OH/H-terminated Si(100)-(2×1), one OH and one H per dimer, with the OH groups all on one side of the row, etch step (*Si)2(*SiH)Si(OH) + HF(g) + H2O(g) → (*Si)(*SiH)SiF(OH) + *SiH + H2O(g) (HF breaking the Si-Si back bond, with H2O as the proton's relay), 1.18 nm² surface cell
functional: r2SCAN+rVV10
remark: this method missed its lab check on barriers; a higher saddle may lie on the way
activation energy Ea, referenced to the adsorbed state: 1.84 eV
transition state energy with respect to the separated reactants: 0.36 eV
activation energy of the reverse reaction, measured from the adsorbed products: 1.92 eV

α-cristobalite SiO2(101) with 4.9 Si-H per nm², reaction aniline → NHPh* + H* (by N-H scission, opening one of the surface's Si-O bonds), 1.63 nm² cell
functional: r2SCAN+rVV10
remark: this method missed its lab check on barriers
activation energy Ea referenced to the adsorbed state: 1.93 eV
ETS relative to the separated reactants: 1.47 eV

hydrogen-passivated germanium (110) surface outside the reaction site, reaction Ge2H6(g) → Ge2H5* + H* (dissociative adsorption) at two bonded surface atoms (bare Ge and bare Ge), 1.36 nm² surface cell
functional: HSE06-D3(BJ)//r2SCAN+rVV10
remark: r2SCAN+rVV10 missed its lab check on barriers
Ea (relative to the adsorbed state): 0.74 eV
ETS relative to separated reactants: 0.12 eV
activation energy of the reverse reaction: 2.14 eV
ΔE‡_overall, largest rise from any state to a subsequent one: 0.74 eV

H-terminated Si0.5Ge0.5(100)-(2×1) with one H per dimer atom, etch step H2O2(g) → H2O (near the surface, with no covalent bond to it) + O (on the site's neighbour Si and a further Ge), with the surface's Si-Ge parted (the first reaction of H2O2 near the Si-Si back bond of (*Ge)(*GeH)(*Si)SiH), at a site with one Si that starts bonded to Si at 2.36, Si at 2.36, Si at 2.39 and Ge at 2.41 Å, 1.22 nm² cell
functional: HSE06-D3(BJ)//r2SCAN+rVV10 with a ωB97M-V cluster correction
remark: r2SCAN+rVV10 missed its lab check on barriers; another bond may react more easily; one random arrangement of the alloy
forward barrier from the adsorbed state: 1.33 eV
TS energy relative to isolated reactants: 1.05 eV
reverse barrier height: 5.31 eV
effective activation energy Ea,eff (greatest rise from any state to any later state): 1.33 eV

β-phase Si3N4(0001) at coverages of 6.0 NH2 nm⁻² and 6.0 NH nm⁻², reaction N-SiH2I* + N → N-SiHI* + NH (hydrogen abstraction by a radical; following N-H* + SiH2I2 → N-SiH2I* + HI; the grafted Si is bonded to one NH of the surface), 1.50 nm² supercell
functional: RPBE//r2SCAN+rVV10
remark: not checked against measurements
forward barrier from the adsorbed state: 0.22 eV
TS energy relative to isolated reactants: 0.26 eV
reverse barrier height measured from the adsorbed product state: 0.33 eV
overall activation energy (maximum energy increase from any state to any later state, including desorption): 0.26 eV

a-HfO2 (6.7 OH/nm²), reaction AlMe3 → AlMe2* + Me* (AlMe3 = trimethylaluminium), 1.19 nm² supercell
functional: ωB97M-V//r2SCAN+rVV10
remark: r2SCAN+rVV10 missed its lab check on barriers; one patch of a glass that a learned potential made
activation energy Ea referenced to the adsorbed state: 0.64 eV
ETS relative to the separated reactants: -1.11 eV

amorphous Al2O3 with 7.2 OH per nm², carrying the product of MoCl5 → MoCl4* + Cl* (with one of the surface's O pulled off it and onto the Mo in the product's settled form, so that the unit has no bond to the surface), reaction MoOCl4* + H2 → MoHCl4(OH)*, 1.11 nm² supercell
functional: rev-vdW-DF2//r2SCAN+rVV10
remark: not checked against measurements; one patch of a glass that a learned potential made; the precursor's own reaction is doubtful; the slab has a lower form
activation energy Ea referenced to the adsorbed state: 1.94 eV
ETS relative to the separated reactants: 1.88 eV
ΔEr for forming the adsorbed products from the non-interacting reactants, with the surface annealed: 0.97 eV

TiN(100) (clean surface), reaction MoCl5 → MoCl4* + Cl* at a full inhibitor layer of acetylacetone (enol) (bound by Hacac → C5H7O2* + ½ H2; 3.4 per nm²), 1.78 nm² supercell
functional: rev-vdW-DF2//r2SCAN+rVV10
remark: not checked against measurements; the adsorbed precursor is ionized, so this holds only at about one per cell
activation energy Ea referenced to the adsorbed state: 1.47 eV